Calculated properties

r²SCAN run on low-density amorphous InGaZnO4 (5.24 g/cm³), Ga atom (bonded to 4 O; 3.98 Å from the defect) at an O vacancy (charge +2; the missing O was bonded to 1 In and 2 Zn; nearest metals Zn at 2.2 Å, In at 2.4 Å, Zn at 3.0 Å, Ga at 3.1 Å and Ga at 3.2 Å) (remark: not checked against measurements; a learned potential made the glass; without the cell's charged background, about 0.2 eV higher per unit of positive charge; with the core hole its sign may differ) finished: initial-state Ga 1s core-level binding energy shift relative to the Ga average in the defect-free film = 0.44 eV, Ga 1s binding energy shift without final-state effects, relative to the same atom in the absence of the defect = 0.28 eV